DFT results

When CoGe (cobalt monogermanide) (space group #216) is calculated with LAK (remark: doubtful: it includes the strain energy of another functional's geometry), the formation energy is 0.8 eV atom⁻¹.

When Al3 Ir1 Ru4 Ti2 (space group #99) is calculated with RPBE (remark: doubtful: it includes the strain energy of another functional's geometry), the formation energy is -0.8 eV atom⁻¹.

When InGa2Sb3 (space group P3m1) is calculated with PBEsol+D3(BJ), the formation energy is 0.0 eV atom⁻¹.

We ran PBE+D3 on Al1 Ga2 In3 Sb6 (space group #8) (remark: doubtful: it includes the strain energy of another functional's geometry) and found that its formation energy is -0.1 eV atom⁻¹.

When B4 N3 Sb1 (space group #44) is calculated with PBE+D3(BJ), the formation energy is 0.1 eV atom⁻¹.

When MnFeCo2Ni4 (space group C2/m) is calculated with PBEsol, the formation energy is 0.0 eV atom⁻¹.

When Ca1 O2 Zn1 (space group #166) (R-3m atomic arrangement with 38% mixed pairs) is calculated with r2SCAN, the formation energy is -2.3 eV atom⁻¹.

When Al2 Ba1 Ga2 (space group #44) is calculated with PBEsol+D3(BJ) (remark: doubtful: it includes the strain energy of another functional's geometry), the formation energy is -0.4 eV atom⁻¹.